First-principles data

rSCAN gives TaTi3 (I4/mmm) an E_f of 0.10 eV atom⁻¹.